Simulation summary

Task: estimate the PET-OMat-S (machine-learned potential) result for MgZnSSe (P2/m, No. 10) (under 9 GPa pressure).
Answer: atomic volume 17 A^3/atom